Calculated properties

Crystal	Symmetry	Functional	Remark	Calculated least direct gap [eV]	Calculated band gap with spin-orbit coupling [eV]
NdB3O6 (neodymium metaborate)	C2/c, No. 15	HSE06	4f levels left out	7.47	7.38